- BiGaTeO6 (space group P-31c): r²SCAN mean longitudinal polar phonon 56 meV
- tetragonal NdSF (space group P4/nmm): r²SCAN mean longitudinal polar phonon 43 meV